Calculated properties

HSE06+D3(BJ) predicts that GeSn$_2$N$_4$ (Pm) (at a pressure of 2 GPa) has a calculated smallest direct gap of 1.818 eV. HSE gives CaCdGeP2 (P63mc) (+2% uniaxial strain along [11-20], other dimensions held) a calculated smallest direct gap of 0.511 eV.